Computed values

Formula & Space group & Case & Method & Peak displacement of the struck atom (35.7 eV recoil) [angstrom] & Peak displacement of the struck atom (42.8 eV recoil) [angstrom] & Peak displacement of the struck atom (51.4 eV recoil) [angstrom] & Peak displacement of the struck atom (61.6 eV recoil) [angstrom] & Peak displacement of the struck atom (67.5 eV recoil) [angstrom] & Peak displacement of the struck atom (74 eV recoil) [angstrom] \\
\hline
MgO & Fm-3m & Mg primary knock-on atom (PKA), coordination 6 O, 184-atom box, 0 K, recoil angle ≈3° to [111] and 52° to a PKA-to-neighbor bond vector, impact parameter b = 0.2 Å for O 3.6 Å ahead & r2SCAN molecular dynamics & 2.55 & 2.70 & 2.89 & 3.11 & 3.23 & 3.35 \\